Calculated properties

The reaction Se-Se + HCl → Se-Cl + H-Se of one molecule with one Se-Se bond in As2Se3 (amorphous) (at one 2.36 Å bond picked for a low transition state, with the attacked Se bonded to 1 Se and 1 As, and the leaving Se to 1 Se and 1 As at an angle of 99° to the bond, before the molecule comes) was studied in r2SCAN+rVV10 (remark: a learned potential made the glass), where its Bader charge on the attacked Se atom equals -0.18 e and its AIM charge on the departing selenium atom equals -0.15 e.
Within r2SCAN+rVV10, the reaction Se-Se + H2S → Se-SH + H-Se of one molecule with one Se-Se bond in amorphous GeSe2 (at one 2.36 Å bond picked as typical, with the attacked Se bonded to 1 Se and 1 Ge, and the leaving Se to 1 Ge and 1 Se at an angle of 98° to the bond, with the molecule beside it, before it reacts) (remark: a learned potential made the glass) is found to have a Bader charge on the attacked Se atom of -0.26 e, an AIM charge on the departing selenium atom of -0.24 e, a net Bader charge on the reacting molecule's S of 0.06 e and a net atomic charge of the transferred H from Bader analysis of -0.02 e.